Calculated properties

(101) surface of α-cristobalite SiO₂ with a single-silanol density of 4.9 nm⁻², etch step (*O)3SiCl + HCl(g) + H2O(g) → (*O)2SiCl2 + *OH + H2O(g) (HCl breaking the Si-O back bond, with H2O as the proton's relay), 1.63 nm² slab model
functional: HSE06-D3(BJ)//r2SCAN+rVV10 with a CCSD(T) cluster correction
remark: r2SCAN+rVV10 missed its lab check on barriers; a higher saddle may lie on the way; a lower path may exist
barrier height relative to the separated reactants: 1.20 eV
reverse barrier height measured from the adsorbed product state: 0.48 eV

non-crystalline Hf₂Si₂O₅N₂, reaction Si-N + H2 → Si-H + H-N of one molecule with one Si-N bond, 3 typical bonds, averaged
functional: rev-vdW-DF2 on r2SCAN+rVV10 geometries
remark: barely checked against measurements; a learned potential made the glass; probably about 0.2 eV too low, to judge by coupled cluster on molecules; the search is unsure in glasses with a metal; many such bonds gave no path; at some sites the attacked bond doesn't fully break; at some sites a higher saddle may lie on the way
saddle-point energy (isolated molecule + pristine glass taken as zero): 2.58 eV
activation barrier ΔE‡ referenced to the molecule's most stable precursor state at the bond: 2.42 eV